Compound	Symmetry	Case	Theory	Strain ε at the optimal simple lattice match with MgO(001) [%]	Strain ε of the best symmetry-retaining coincidence lattice with MgO(001) [%]	Epitaxial strain on MgO(001) (best simple symmetry-preserving lattice match) [%]	Area of the smallest interface cell matching the MgO(001) substrate to within 2% [Å²]	Strain energy on MgO(001) [meV per atom]
Hf₉HgSn₂ intermetallic	P4/mmm	substrate: MgO(001)	DFT-r2SCAN	4.5	4.5	4.5	80	35.5